First-principles data

At the r2SCAN meta-GGA level, La₃Al deposited on SiO₂ (remark: a learned potential made the glass) shows an effective metal work function of 3.175 eV and a workfunction of the detached gate metal of 2.617 eV.
According to r2SCAN+rVV10, the cubic CuCl (110)/cubic SiGe (110) interface (remark: this method missed its lab check) has a valence-band edge of the film above that of the substrate of -1.39 eV and a conduction-band edge of the film above that of the substrate of -1.18 eV.
According to r2SCAN+rVV10 with HSE06 band edges, tetragonal AlInP₂ (112) [zincblende (110)] covered by hexagonal Ti₂AlC (0001) (remark: this method failed a lab check: a barrier's change between two metals on one substrate) has an n-type SBH of 0.80 eV and a p-type SBH of 1.38 eV.
At the a dielectric-dependent hybrid+SOC level, the junction between PbHfO₃ and LaInO₃, pseudomorphic on YSc₀.₂₅Lu₀.₇₅O₃(001) shows a valence-band edge of the first layer above that of the second layer of 0.599 eV, a theoretical band gap of the first layer of 3.427 eV and a theoretical band gap of the second layer of 4.899 eV.
According to r2SCAN+rVV10, P41212 Ti5Si4(001) on I-42d CuBS2(103) has a shortest nearest-neighbor distance across the interface of 2.24 angstrom and a dipole-induced potential shift at the interface of -0.99 eV.
According to r2SCAN+rVV10, Ni (001) deposited on LaScO₃ (100) (remark: this method failed a lab check: a work of adhesion's change between two substrates) has a W_sep of 1.78 J/m2, a W_adh (upper limit 2 × metal surface energy) of 1.78 J/m2 and a wetting angle θ of 113 °.
At the r2SCAN+rVV10 with HSE06 band edges level, the cubic GaP (110)/cubic AlP (110) interface (remark: this method missed its lab check) shows a conduction-band edge of the film above that of the substrate of 0.62 eV.
At the r2SCAN+rVV10 level, tetragonal InGaAs₂ (112) [zincblende (110)] grown on orthorhombic AlInN₂ (100) [wurtzite (11-20)] shows a W_sep of 1.26 J/m2, a shortest nearest-neighbor distance across the interface of 1.93 angstrom and a dipole-induced potential shift at the interface of 0.55 eV.
According to r2SCAN+rVV10, Ni (111) deposited on HfSiO₄ (101) (remark: this method failed a lab check: a work of adhesion's change between two substrates) has a W_sep of 1.51 J/m2, a W_adh (upper limit 2 × metal surface energy) of 1.51 J/m2 and a wetting angle θ of 113 °.
According to r2SCAN+rVV10 with HSE06 band edges, R-3m RbHoS2(10-14) on R-3m RbSmS2(10-14) (remark: 4f levels left out) has a valence-band edge of the film above that of the substrate of 0.00 eV and a conduction-band edge of the film above that of the substrate of 0.07 eV.
According to r2SCAN+rVV10, orthorhombic Pd₃S (001) grown on TiO₂ (101) [I4₁/amd] has a shortest nearest-neighbor distance across the interface of 2.12 angstrom and a dipole-induced potential shift at the interface of -0.31 eV.
At the r2SCAN with HSE06 band edges level, a film of ErSi on Ga₂AsSb (110) (remark: this method failed a lab check: a barrier's change between two contacts on one III–V crystal; this method failed a lab check: a barrier's change between two nitrides or other such compounds on Si or Ge; 4f levels left out) shows an n-type SBH of -0.04 eV and a p-type SBH of 0.45 eV.
At the r2SCAN+rVV10 level, Ba (110) deposited on Ti₂N (110) shows a W_sep of 1.73 J/m2, a W_adh (upper limit 2 × metal surface energy) of 0.80 J/m2, a wetting angle θ of 0 ° and an equilibrium interfacial distance d0 of 2.34 angstrom.
According to r2SCAN with dielectric-dependent hybrid r2SCAN band edges, the Ge₇Sn (001)–Al₂O₃ interface (remark: a learned potential made the glass; this method failed its lab check) has a VBO (barrier for holes) of 4.09 eV and a CBM of the insulator above the VBM of the semiconductor of 3.28 eV.
According to r2SCAN meta-GGA, a film of Ta₃Au on O-terminated diamond (001) has a specific interface energy γi of -4.04 J/m2.
At the r2SCAN+rVV10 level, hexagonal NiSb (10-10) grown on orthorhombic GeAsSe (001) (remark: this method failed a lab check: work of separation) shows a W_sep of 0.28 J/m2.